Within r²SCAN+rVV10, a disordered solid solution of MgxMn1−xTe (x = 0.875) (#186) is found to have a net spin magnetic moment per atom of 0.00 Bohr magnetons per atom.

Within r2SCAN meta-GGA, a disordered solid solution of Lu2Ru1.25Ti0.75O7 (#227) is found to have a net spin magnetic moment per atom of 0.00 Bohr magnetons per atom.

A disordered solid solution of (FexRh1−x)2O3 (x = 0.75) (#167) was studied in r²SCAN+U, where its net spin magnetic moment per atom equals 0.00 Bohr magnetons per atom.

Within r²SCAN+U, a disordered solid solution of VGaO3 (#15) is found to have a net spin magnetic moment per atom of 0.00 Bohr magnetons per atom.

Within r²SCAN+U, a disordered solid solution of BiFexAl1−xO3 (x = 0.375) (#161) is found to have a net spin magnetic moment per atom of 0.00 Bohr magnetons per atom.

A disordered solid solution of GdxBi1−xVO4 (x = 0.875) (#141) was studied in r2SCAN meta-GGA, where its net spin magnetic moment per atom equals 0.00 Bohr magnetons per atom.

A disordered solid solution of CdxMn1−xSe (x = 0.25) (#216) was studied in r²SCAN+rVV10, where its net spin magnetic moment per atom equals 0.00 Bohr magnetons per atom and its deviation from Vegard's law, (V − V_Vegard)/V_Vegard equals 0.1 %.

Within r²SCAN+U, a random alloy of Ni0.75Co0.25O (Fm-3m) is found to have a net spin magnetic moment per atom of 0.00 Bohr magnetons per atom.

A disordered solid solution of MgxCr1−xO (x = 0.875) (#225) was studied in r2SCAN meta-GGA, where its net spin magnetic moment per atom equals 0.00 Bohr magnetons per atom.

A disordered solid solution of MgxNi1−xS (x = 0.625) (#225) was studied in r2SCAN meta-GGA, where its net spin magnetic moment per atom equals 0.00 Bohr magnetons per atom.

A disordered solid solution of Gd0.333Y2.667GaO6 (#36) was studied in r2SCAN meta-GGA, where its net spin magnetic moment per atom equals 0.00 Bohr magnetons per atom.

Within r2SCAN meta-GGA, a disordered solid solution of HfxMo1−xO2 (x = 0.625) (#14) is found to have a net spin magnetic moment per atom of 0.00 Bohr magnetons per atom.